formula  case  method  remark  result
amorphous HfO2 with 6.7 OH per nm²  reaction O-H* + Hf(NMe2)4 → O-Hf(NMe2)3* + HNMe2 (Hf(NMe2)4 = tetrakis(dimethylamido)hafnium) at a full inhibitor layer of pinacolborane (bound by HBpin + H* → BC6H12O2* + H2; 3.3 per nm²), 1.19 nm² cell  HSE06-D3(BJ)//r2SCAN+rVV10  not checked against measurements; from a constrained structure, not a true saddle; one patch of a glass that a learned potential made  ETS relative to the separated reactants 6.13 eV; activation barrier from the adsorbed state 6.82 eV; transition-state energy difference between the inhibited and uninhibited surfaces (inhibited − uninhibited, each at its best site) 8.19 eV
TiN(111):NH (one NH in each N site of the next layer to grow)  bis(cyclopentadienyl)ruthenium adsorbed, lateral cell area: 0.93 nm²  rev-vdW-DF2//r2SCAN+rVV10  not checked against measurements  adsorption energy for molecular (undissociated) adsorption, negative if favorable -0.53 eV
amorphous SiO2 surface with an OH density of 4.1 nm⁻²  reaction O-H* + HfCl4 → O-HfCl3* + HCl at a full inhibitor layer of phenylphosphonic acid (bound by PhPO3H2 + OH* → PC6H6O3* + H2O; 3.4 per nm²), less one molecule per cell,, supercell area 1.45 nm², p_gas = 10 Pa  transition-state theory on r2SCAN+rVV10  not checked against measurements; one patch of a glass that a learned potential made; the slab has a lower form; with estimated vibrations  log10 of net reaction events per site per second at 150 °C, disregarding competing reactions -4.7; log10 of net reaction events per site per second at 250 °C, disregarding competing reactions -1.3; log10 of net reaction events per site per second at 350 °C, disregarding competing reactions 1.0
bare Cu(111)  tricarbonyl(1,3-cyclohexadiene)ruthenium adsorbed on a full inhibitor layer of acetylacetone (enol) (bound by Hacac → C5H7O2* + ½ H2; 2.7 per nm²), less one molecule per cell,, 1.48 nm² cell  transition-state theory on r2SCAN+rVV10  not checked against measurements; the inhibitors move aside, over an unknown barrier; with estimated vibrations  kB T² d ln k_des/dT for molecular desorption at 250 °C 1.30 eV; log10 of the prefactor of molecular desorption in s⁻¹ at 250 °C 17.1; lg(k_des/s⁻¹), molecular desorption, T = 150 °C 1.6; lg(k_des/s⁻¹), molecular desorption, T = 250 °C 4.5; lg(k_des/s⁻¹), molecular desorption, T = 350 °C 6.5